DFT results

DFT (PBEsol) run on tetragonal Al₃GaP₂Sb₂ (space group P-4m2, No. 115) finished: average volume per atom = 24.3 Å^3/atom